{"compound": "Li3NiIr5Zn", "space_group": "Cm", "system": "(201) face, NM calculation", "method": "DFT (PBEsol)", "surface energy σ [J m-2]": 2.0}
{"compound": "Li2In3Ge3", "space_group": "Imm2", "system": "(132) surface", "method": "DFT (r2SCAN)", "surface energy σ [J m-2]": 0.7}
{"compound": "In18O19", "space_group": "Imm2", "system": "(100) face", "method": "DFT (r2SCAN)", "surface energy σ [J m-2]": 0.7}
{"compound": "CrB2", "space_group": "R-3m", "system": "(01-15) face, NM calculation", "method": "DFT (PBEsol)", "surface energy σ [J m-2]": 3.2}
{"compound": "B8AsP", "space_group": "R3m", "system": "(10-11) face", "method": "r2SCAN+rVV10", "remark": "may be polar", "surface energy σ [J m-2]": 2.6}
{"compound": "Mg2Hg", "space_group": "P6222", "system": "(22-43) surface", "method": "DFT (r2SCAN)", "surface energy σ [J m-2]": 0.7}
{"compound": "CaCdO2", "space_group": "P4/mmm", "system": "(001) face", "method": "DFT (r2SCAN)", "surface energy σ [J m-2]": 0.8}
{"compound": "Na4Sn2Sb2IBr", "space_group": "R3m", "system": "(10-17) surface", "method": "r2SCAN+rVV10", "remark": "may be polar", "surface energy σ [J m-2]": 0.5}
{"compound": "Rb3As4OBr2Cl4F7", "space_group": "P1", "system": "(1-21) face", "method": "DFT (r2SCAN)", "surface energy σ [J m-2]": 0.1}
{"compound": "CaGe2As2", "space_group": "R-3m", "system": "(01-18) face", "method": "r2SCAN+rVV10", "surface energy σ [J m-2]": 0.6}
{"compound": "spinel CaY2S4", "system": "(110) face", "method": "DFT (r2SCAN)", "surface energy σ [J m-2]": 0.8}
{"compound": "MgZn2O3", "space_group": "R3m", "system": "(11-20) surface", "method": "DFT (r2SCAN)", "surface energy σ [J m-2]": 1.3}
{"compound": "β-SO3", "space_group": "P2_1/c", "system": "(10-1) face", "method": "r2SCAN+rVV10", "surface energy σ [J m-2]": 0.1}
{"compound": "Ca2Be3N3F", "space_group": "Cmce", "system": "(100) surface", "method": "DFT (r2SCAN)", "remark": "may be polar", "surface energy σ [J m-2]": 2.1}
{"compound": "CaCoO3", "space_group": "Pnma", "system": "(010) face", "method": "DFT (r2SCAN)", "surface energy σ [J m-2]": 1.0}
{"compound": "Cs2PbCl2F2", "space_group": "I4/mmm", "system": "(114) face", "method": "r2SCAN+rVV10", "surface energy σ [J m-2]": 0.3}
{"compound": "Ta3Nb3V2Ir8Ge8", "space_group": "Pmm2", "system": "(010) face", "method": "DFT (r2SCAN)", "surface energy σ [J m-2]": 2.5}
{"compound": "In4AsP3", "space_group": "I-42m", "system": "(103) face", "method": "r2SCAN+rVV10", "surface energy σ [J m-2]": 0.9}
{"compound": "CaSc3O4", "space_group": "R-3m", "system": "(01-18) face", "method": "DFT (r2SCAN)", "surface energy σ [J m-2]": 0.9}
{"compound": "InGaTeO6", "space_group": "P312", "system": "(10-11) face", "method": "DFT (r2SCAN)", "remark": "may be polar", "surface energy σ [J m-2]": 1.4}
{"compound": "ZnPtTeO6", "space_group": "P4_2nm", "system": "(100) face", "method": "DFT (r2SCAN)", "surface energy σ [J m-2]": 1.5}
{"compound": "AgInSnSe4", "space_group": "I-4", "system": "(103) face", "method": "r2SCAN+rVV10", "surface energy σ [J m-2]": 0.6}
{"compound": "hexagonal WC", "space_group": "P-6m2", "system": "(30-31) surface", "method": "DFT (r2SCAN)", "surface energy σ [J m-2]": 4.0, "experiment": "WC (P-6m2): mean surface energy 2.8 J/m²"}
{"compound": "MgBe5N4", "space_group": "R3m", "system": "(01-18) face", "method": "DFT (r2SCAN)", "remark": "may be polar", "surface energy σ [J m-2]": 1.6}
{"compound": "InAl4P5", "space_group": "I-4", "system": "(101) face", "method": "DFT (r2SCAN)", "surface energy σ [J m-2]": 1.3}
{"compound": "LiVN2", "space_group": "I-42d", "system": "(114) surface", "method": "DFT (r2SCAN)", "remark": "may be polar", "surface energy σ [J m-2]": 1.9}
{"compound": "Mg6Cd2SeS7", "space_group": "P3m1", "system": "(01-11) surface", "method": "DFT (r2SCAN)", "remark": "may be polar", "surface energy σ [J m-2]": 0.7}
{"compound": "TlNbI3Br3", "space_group": "R3", "system": "(02-21) face", "method": "r2SCAN+rVV10", "surface energy σ [J m-2]": 0.2}
{"compound": "La9Ce3N13", "space_group": "R3", "system": "(10-11) face", "method": "DFT (r2SCAN)", "surface energy σ [J m-2]": 0.7}
{"compound": "BaSrV2O6", "space_group": "P6_3/mmc", "system": "(11-23) face", "method": "DFT (r2SCAN)", "surface energy σ [J m-2]": 0.9}
{"compound": "Rb6PdGe4Cl24", "space_group": "C2/m", "system": "(201) surface", "method": "r2SCAN+rVV10", "remark": "perhaps lowered by a distortion", "surface energy σ [J m-2]": 0.1}
{"compound": "Nb6InSb", "space_group": "Pm-3", "system": "(111) face", "method": "DFT (PBEsol)", "surface energy σ [J m-2]": 2.2}